DFT (r2SCAN) gives Na2MnUN4 (space group #10) an average Bader charge of Na of 0.84 e, an average Bader charge of Mn of 1.60 e, an average Bader charge of U of 2.47 e and an average Bader charge of N of -1.44 e. r2SCAN+rVV10 gives elpasolite Cs2KGdCl6 a Nv at 300 K of 8.5e+20 cm^-3, an E(VB) − E(VB−1) in the spin channel of the valence-band maximum of 0.00 eV and a magnitude of the VBM offset between spin channels of 0.00 eV. DFT (r2SCAN) gives Ac2GaSi (space group P21/m) a plasma frequency of 2.74 eV, an rms Fermi velocity ⟨v_F²⟩^(1/2) of 4.49 ×10⁵ m/s, a ρλ of 32.1 ×10⁻¹⁶ Ω m², an ωp,min of 1.81 eV, an ωp,max of 3.62 eV and a ρ0λ along the best axis of 19.8 ×10⁻¹⁶ Ω m². r2SCAN+U predicts that Na2MgCoF7 (space group Imma) has a ΔHf of -2.95 eV/atom. DFT (r2SCAN) predicts that CrFe3P4 (space group Pm) has a bulk elastic modulus of 161 GPa. r2SCAN+rVV10 predicts that Au4Sb2Te3 (space group #12) has a DOS at the Fermi level of 0.45 per eV per atom. r2SCAN+U predicts that CsCoRuF6 (space group P-1) has a Nv at 300 K of 5.6e+20 cm^-3, an E(VB) − E(VB−1) in the spin channel of the valence-band maximum of 0.27 eV and a magnitude of the VBM offset between spin channels of 0.36 eV. r2SCAN+U predicts that MnFe3Sn2(PO4)6 (space group #146) has an average Bader volume of Mn of 10.3 Å3, an average Bader volume of Fe of 8.5 Å3, an average Bader volume of Sn of 10.9 Å3, an average Bader volume of P of 2.8 Å3 and an average Bader volume of O of 15.1 Å3. DFT (r2SCAN) gives Hf2IrAl3 (space group P63/mmc) a Hf 5d electron count per atom (filled states) of 3.1, an occupied Hf 5d band center relative to the Fermi level of -2.14 eV, an Ir 5d electron count per atom (filled states) of 8.0, an occupied Ir 5d band center relative to the Fermi level of -3.39 eV, an Al 3p electron count per atom (filled states) of 2.3 and an occupied Al 3p band center relative to the Fermi level of -3.79 eV. r2SCAN+rVV10 gives RaAg2GeSe4 (space group #23) an average Bader charge of Ag of 0.28 e, an average Bader charge of Ra of 1.52 e, an average Bader charge of Ge of 1.05 e and an average Bader charge of Se of -0.78 e. hybrid DFT (HSE06) gives LiPbPuCl6 (space group P-31c) a theoretical minimum vertical gap between the valence and conduction bands of 3.56 eV. r2SCAN+rVV10 gives CuMnSb2Se5 (space group #36) a site-resolved magnetic moment (Cu) of -0.08 Bohr magnetons and a site-resolved magnetic moment (Mn) of 4.00 Bohr magnetons.